Simulation summary

Compound & Symmetry & System & Method & Remark & Result \\
\hline
Cu2B2S3Se & Pc & +1.5% uniaxial deformation along [100] & r2SCAN meta-GGA & - & a 5.873 angstrom; unit-cell parameter b 7.134 angstrom; unit-cell parameter c 5.855 angstrom; calculated density 4.533 g/cc; mean nearest-neighbor separation 2.040 angstrom; shortest center-to-vertex distance in the S coordination polyhedron 1.936 angstrom \\
HfGeO4 & Cmmm & - & GW (G0W0@PBE) & - & calculated lowest direct band-gap energy E_dir 3.291 eV \\
LaTiNi2Ge2 & P-3m1 & - & r2SCAN meta-GGA & - & E_form -0.80 eV atom⁻¹ \\
La2Cu3Al4Ge & P-4m2 & same cell size and shape as La2Au3Al4Ge & mBEEF & - & density of electronic states g(E) within roughly 0.2 eV on either side of the Fermi level 0.412 states/eV per atom \\
TaVSi6C8 & Pm & - & LAK & - & calculated VBM–CBM gap 0.00 eV \\
In3Ga2As5 & C2 & - & SevenNet-l3i5 (machine-learned potential) & - & Debye temperature Θ_D from the average sound velocity 242.3 K \\
La4GeAsTe2 & P2/m & - & r2SCAN meta-GGA & - & volume per atom 32.4 A^3/atom \\
W2Si & P-31m & under biaxial strain of -1% in the (0001) plane & r2SCAN meta-GGA & - & out-of-plane strain normal to (0001) 1.385 % \\
YbRuSe3 & Pnma & - & r2SCAN meta-GGA & - & calculated density 8.183 g/cc; mean nearest-neighbor separation 2.579 angstrom; a 6.903 angstrom; unit-cell parameter b 9.325 angstrom; unit-cell parameter c 6.444 angstrom; average Se-site bond length (first coordination sphere) 2.603 angstrom \\
Pd5Ag2Te & I4mm & +2.4% uniaxial strain along [001] & GGA-PBEsol & - & volume per atom 16.1 A^3/atom \\
BaBi2S4 & Cmcm & same cell size and shape as SrBi2S4 & r2SCAN meta-GGA & - & mean nearest-neighbor separation 2.780 angstrom; average distance from the Ba site to its 6 nearest neighbors 3.125 angstrom \\
YMo4Cu3O12 & Im-3 & - & SevenNet-l3i5 (machine-learned potential) & - & volume per atom 11.5 A^3/atom \\
NiPt5Zn4 & P4/mmm & - & HSE06 hybrid DFT & - & net spin moment 0.17 μB per atom \\
CaTiH4 & R-3m & - & MACE-MPA-0 (machine-learned potential) & - & E_form -0.48 eV atom⁻¹ \\
BeO & P42/mnm & +2% biaxial strain in the (100) plane & DFT-LDA & - & electron effective mass 0.59 m0 \\
Ni3Au2AgIn2 & Amm2 & same cell size and shape as Ni3Au2AgBi2 & r2SCAN meta-GGA & - & calculated VBM–CBM gap 0.00 eV \\
C14H18Br2At2N2 & P-1 & - & PET-MAD-S 1.6 (machine-learned potential) & - & frequency of the lowest Γ-point optical mode (negative values denote imaginary frequencies) 23.80 cm^-1 \\
ZrMoSiC3 & P3m1 & - & mBEEF & doubtful: it includes the strain energy of another functional's geometry & E_form 0.09 eV atom⁻¹ \\
Cs3Cl2Br & P-3m1 & - & HSE06@PBE & - & calculated lowest direct band-gap energy E_dir 5.820 eV \\
C16H24F4CuN2 & C2 & - & DFT-LDA & doubtful: it includes the strain energy of another functional's geometry & E_form -0.47 eV atom⁻¹ \\
Zr6C2N & P-31m & - & SevenNet-0 (machine-learned potential) & - & volume per atom 17.2 A^3/atom \\
BaSr2Ti3O9 & P4/mmm & under biaxial strain of +2% in the (100) plane & GGA-PBEsol & - & unit-cell parameter c 12.00 angstrom; calculated density 5.358 g/cc; mean nearest-neighbor separation 2.126 angstrom; shortest center-to-vertex distance in the Ba coordination polyhedron 2.785 angstrom; distance from barium to the furthest atom in its first coordination sphere 2.873 angstrom; out-of-plane strain normal to (100) -1.187 % \\
Ta4Ru2NiAl9 & P4mm & under biaxial strain of -3% in the (001) plane & HSE06 hybrid DFT & - & calculated VBM–CBM gap 0.00 eV \\
ZrSe3 (zirconium triselenide) & P21/m & - & LAK & - & median photon energy of the optical transitions 4.534 eV \\